Simulation summary

CuMoO$_4$-III, ε$_{biax}$ = -3% in the (010) plane by DFT-r2SCAN (remark: not the ground state) => strain component in the direction normal to (010) 2.727 %
tetragonal intermetallic Pd$_2$CuSn (space group I4/mmm), ε$_{biax}$ = -4.5% in the (010) plane by DFT-r2SCAN => strain component in the direction normal to (010) 8.334 %
triclinic MgGaAlSeSTe$_2$ (space group P1), ε$_{biax}$ = +1.5% in the (010) plane by DFT-r2SCAN => strain component in the direction normal to (010) -1.342 %
LiGaSSe (space group I212121), -1% biaxial strain in the (010) plane by DFT-HSE06 => strain component in the direction normal to (010) 0.968 %